The reaction SiH(NMe2)3 → SiH(NMe2)2* + NMe2* (dissociative adsorption) on uncovered monoclinic HfO2(-111) (lateral cell area of 1.31 nm²) was studied in HSE06-D3(BJ)//r2SCAN+rVV10 (remark: not checked against measurements), where its binding energy before reaction (negative if bound) equals -2.17 eV, its reaction energy ΔE, separated reactants → product equals -2.29 eV and its product energy referenced to the separated reactants, at the energetically preferred site found equals -2.89 eV.
The reaction O-H* + InMe3 → O-InMe2* + CH4 (first ligand exchange) on Si(111), with one OH on each top Si atom (1.15 nm² cell) was studied in HSE06-D3(BJ)//r2SCAN+rVV10 with a ωB97M-V cluster correction (remark: not checked against measurements), where its initial-state adsorption energy ΔE_ads (negative if energetically favourable) equals -0.85 eV, its ΔE_rxn (separated reactants → separated products) equals -1.59 eV, its reaction energy ΔE_r before product desorption, referenced to the separated reactants equals -1.76 eV and its volatile by-product desorption energy equals 0.18 eV.